Computed values

With PBEsol on HSE06 geometries, we obtain for vanadium incorporated on the B sublattice in BN (boron nitride) [F-43m, No. 216] (charge +1, spin 1/2, about D2d symmetry, nucleus: B with 4 N at 1.53 to 1.57 Å, 2.63 Å from the atom with the most spin, mean of 8 alike) (remark: not a gapped ground state in this method) an a_iso(¹¹B) of 11.4 MHz, a ¹¹B anisotropic hyperfine constant b (A∥ = a + 2b) of 1.63 MHz, a nuclear quadrupole coupling constant of ¹¹B of -0.42 MHz and an integrated spin magnetization in the atom's Voronoi volume of 0.008 electrons.